Simulation summary

Formula, Space group, System, Method, Result
Mn-Cd compound MnCd2, "Immm, orthorhombic", -, DFT-r2SCAN, largest atomic moment 4.19 μB; magnetisation 0.00 T; size of the spin polarisation at Fermi level 0.00 %; lead of parallel spins over the best other order -57 meV per magnetic atom
Sr4Al2Ir2SbAsO6, "Pc, monoclinic", -, DFT-r2SCAN, volume 16.4 Å³ per atom
K4HgGa12Sb4P6, "I-43m, cubic", -, DFT-r2SCAN, density 4.82 g/cm³; energy above competing phases 59 meV/atom; cohesive energy 2.92 eV/atom
(110)-oriented ordered IrGa0.75Al0.25 surface, "P4/mmm, tetragonal", -, DFT-r2SCAN, surface energy 1.40 J/m²
scandium bismuth telluride Sc2BiTe, "Pbcm, orthorhombic", (100) surface, r²SCAN+rVV10, surface energy 0.94 J/m²
yttrium silver magnesium telluride YAgMgTe3, "R3m, rhombohedral", -, DFT-r2SCAN, calculated band gap 1.56 eV
Ti3Ru3P2S, "P-6, hexagonal", spin-orbit: if heavy, r²SCAN with the coupling to phonons, "Sommerfeld coefficient γ in r2SCAN, with any correction for spin-orbit coupling 14.06 mJ/(mol K²)"
Li2MgCrRe2B6P12, "Cm, monoclinic", temperature: 300, Boltzmann equation in r²SCAN, "mean lattice thermal conductivity at 300 K by the Boltzmann equation in r2SCAN 11.69 W/(m K); lattice thermal conductivity in its worst direction at 300 K by the Boltzmann equation in r2SCAN 2.49 W/(m K); ratio of the best direction's lattice thermal conductivity to the worst's at 300 K by the Boltzmann equation in r2SCAN 6.73; mean width of the phonons, as a share of their frequency, at 300 K by the Boltzmann equation in r2SCAN 0.57 %; share of the lattice thermal conductivity that is tunnelling between modes at 300 K by the Boltzmann equation in r2SCAN 3.43 %"